{"formula": "Ta3CN2", "sg": "Amm2", "case": "uniaxial strain ε = +0.75% along [010]", "xc": "GGA-PBE", "density of states within about 0.4 eV of the Fermi energy [states/eV per atom]": 0.227, "strain energy Es [meV per atom]": 0.820, "axial stress under uniaxial loading (tensile positive) [GPa]": 3.023}
{"formula": "La2Ag2ZnSn", "sg": "Pc", "xc": "optB86b-vdW", "density of states within about 0.4 eV of the Fermi energy [states/eV per atom]": 0.717}
{"formula": "Nb3WO8", "sg": "Cmmm", "case": "(100) in-plane biaxial strain of +1.5%", "xc": "GGA-PBEsol", "density of states within about 0.4 eV of the Fermi energy [states/eV per atom]": 0.482, "strain energy Es [meV per atom]": 8.982, "mean biaxial stress (tension positive) [GPa]": 8.519}
{"formula": "Hf6C5", "sg": "C2/m", "xc": "LAK", "density of states within about 0.4 eV of the Fermi energy [states/eV per atom]": 0.200}
{"formula": "Ti2Ta3Nb3C4", "sg": "P3m1", "xc": "PW91+SOC", "remark": "doubtful", "density of states within about 0.4 eV of the Fermi energy [states/eV per atom]": 0.580}
{"formula": "Mn4CoP", "sg": "P4/mcc", "xc": "GGA-PBE", "density of states within about 0.4 eV of the Fermi energy [states/eV per atom]": 1.356}
{"formula": "Chevrel-phase NaMo6Se8", "case": "(0001) in-plane biaxial strain of -1.2%", "xc": "GGA-PBEsol", "density of states within about 0.4 eV of the Fermi energy [states/eV per atom]": 0.541, "strain energy Es [meV per atom]": 1.881, "mean biaxial stress (tension positive) [GPa]": -1.155}
{"formula": "NbWV2S8", "sg": "P-6m2", "case": "spins alternating (0001) planes", "xc": "LDA", "density of states within about 0.4 eV of the Fermi energy [states/eV per atom]": 0.557, "maximum atom-resolved spin moment [μ_B]": 0.006}
{"formula": "ThCoGa4", "sg": "Cmcm", "case": "uniaxial strain ε = -1.5% along [001]", "xc": "r2SCAN+SOC", "remark": "doubtful: the k-mesh, or the interpolation on it, may be too coarse", "density of states within about 0.4 eV of the Fermi energy [states/eV per atom]": 0.381}
{"formula": "Mg14CuMnO16", "sg": "P4/mmm", "xc": "GGA-PBEsol", "remark": "doubtful", "density of states within about 0.4 eV of the Fermi energy [states/eV per atom]": 0.105, "near-EF spin polarization [%]": 58.98}
{"formula": "LiMnSeTe", "sg": "Cm", "case": "uniaxial strain ε = -1.5% along [100]", "xc": "GGA-PBE", "density of states within about 0.4 eV of the Fermi energy [states/eV per atom]": 0.247, "maximum atom-resolved spin moment [μ_B]": 4.297}
{"formula": "HfVS4", "sg": "Pc", "xc": "GGA-PBEsol", "density of states within about 0.4 eV of the Fermi energy [states/eV per atom]": 0.289, "near-EF spin polarization [%]": 84.54, "maximum atom-resolved spin moment [μ_B]": 1.448}